Q: What does r²SCAN give for Pt2PdGa in Fmmm, No. 69?
A: The elastic constant (C11) is 259 GPa, the elastic constant (C12) is 188 GPa, the elastic constant (C13) is 194 GPa, the elastic constant (C22) is 236 GPa, the elastic constant (C23) is 175 GPa and the elastic constant (C33) is 285 GPa.

Task: estimate the r²SCAN+rVV10 result for SrIr in P63/mmc, No. 194.
Answer: interband ε2 (3 eV) 8.2 and interband ε2 (5 eV) 4.8

Q: What does r²SCAN give for Ba2AgIn3Al4 in P-4m2, No. 115?
A: The unscreened plasma energy of free electrons is 3.71 eV, the least unscreened plasma energy over polarisations is 2.38 eV, the lowest plasmon is 11.19 eV, the sunlight absorbed by an opaque piece is 41 %, the daylight through a 10 nm film is 18 % and the width of hyperbolic range is 0.00 eV.

Q: What does r²SCAN+rVV10 give for ZrSe2Br2 in P-1, No. 2?
A: The computed least direct gap is 1.52 eV.

Q: What does r²SCAN+rVV10 give for Rb2PdI2Cl4 in I4/mmm?
A: The volume is 30.5 Å³/atom.

Q: What does r²SCAN give for Sc5MgNi4 in P4/mmm?
A: The elastic constant (C11) is 155 GPa, the elastic constant (C12) is 59.7 GPa, the elastic constant (C13) is 62.0 GPa, the elastic constant (C33) is 102 GPa, the elastic constant (C44) is 49.4 GPa and the elastic constant (C66) is 37.2 GPa.

Task: estimate the r²SCAN result for Y2MgPt3Ge4 in P-4m2.
Answer: bulk modulus 123 GPa

Task: estimate the r²SCAN result for La3Au4Zn4 in Immm, No. 71.
Answer: interband ε2 (3 eV) 9.7 and interband ε2 (5 eV) 8.2

Task: estimate the r²SCAN+rVV10 result for C14H16N2O in P-1, No. 2.
Answer: nearest neighbours (H–N) 1.03 Å, nearest neighbours (C–H) 1.08 Å, nearest neighbours (C–O) 1.24 Å, nearest neighbours (C–N) 1.34 Å and nearest neighbours (C–C) 1.36 Å

Task: estimate the r²SCAN result for Ba5PdAu in C2/c, No. 15.
Answer: net magnetic moment 0.10 μB/atom

Q: What does r²SCAN give for HfRh in Pnma, No. 62?
A: The mean Bader basin volume (Hf) is 13.7 Å³ and the mean Bader basin volume (Rh) is 21.6 Å³.

Q: What does r²SCAN give for ordered NiAs0.5P0.5 in P21/c, No. 14?
A: The mean Bader charge (Ni) is 0.18 e, the mean Bader charge (As) is -0.11 e and the mean Bader charge (P) is -0.25 e.